Simulation summary

Crystal & Space group & Case & Functional & Density of states within about 0.4 eV of the Fermi energy [states/eV per atom] \\
\hline
HfRuSb (hafnium ruthenium antimonide) & F$\bar{4}$3m, cubic & neutral hafnium-on-antimony antisite defect, cell size N$_{atoms}$ = 24 & HSE06 hybrid DFT & 0.666 \\